Simulation summary

HfFe4Pd (F-43m) was studied in PBEsol, where its elastic stiffness c44 equals 116.3 GPa, its maximum atom-resolved spin moment equals 1.996 μB, its polycrystalline Poisson's ratio ν (Hill average) equals 0.280, its longitudinal wave velocity of the polycrystalline aggregate equals 5.497 km s⁻¹, its polycrystalline transverse sound velocity equals 3.039 km s⁻¹ and its θD from elastic constants equals 430.1 K.